Y,Mo-codoped polar orthorhombic HfO2 (Pca2₁) with 12.5% Y and 6.25% Mo on the cation sites, stress-free, one quasi-random Hf26Y4Mo2O64 cell, single domain, axis 1 the long one and 3 along the polarization as counted from fluorite by hybrid DFT (HSE06) (remark: not checked against measurements) -> d33 -2.6 pm/V, d31 -9.1 pm/V, d32 -1.2 pm/V, d15 -6.9 pm/V, d24 5.5 pm/V, effective piezoelectric coefficient d33,f of a clamped film along c -4.65 pm/V
Al,V-codoped polar orthorhombic HfO2 (Pca2₁) with 9.38% Al and 9.38% V on the cation sites, stress-free, one quasi-random Hf26Al3V3O64 cell, single domain, axis 1 the long one and 3 along the polarization as counted from fluorite by DFT (PBEsol) (remark: not checked against measurements; functionals disagree widely) -> d33 4.6 pm/V, effective piezoelectric coefficient d33,f of a clamped film along c 0.65 pm/V
Pr-doped polar orthorhombic Hf0.5Zr0.5O2 (Pca2₁) with Pr on 6.25% of cation sites and charge-compensating vacancies on 1.56% of O sites, stress-free, one quasi-random Hf15Zr15Pr2O63 cell, single domain, axis 1 the long one and 3 along the polarization as counted from fluorite by hybrid DFT (HSE06) (remark: not checked against measurements) -> d33 -1.9 pm/V, d31 -4.1 pm/V, d32 -2.3 pm/V, d15 -5.0 pm/V, d24 6.2 pm/V, effective piezoelectric coefficient d33,f of a clamped film along c -3.72 pm/V
Zn,W-codoped polar orthorhombic ZrO2 (Pca2₁) with 6.25% Zn and 6.25% W on the cation sites, stress-free, one quasi-random Zr28Zn2W2O64 cell, single domain, axis 1 the long one and 3 along the polarization as counted from fluorite by r²SCAN+rVV10 (remark: not checked against measurements) -> d33 -2.6 pm/V, d31 -5.7 pm/V, d32 -3.1 pm/V, d15 -4.1 pm/V, d24 9.5 pm/V, effective piezoelectric coefficient d33,f of a clamped film along c -5.07 pm/V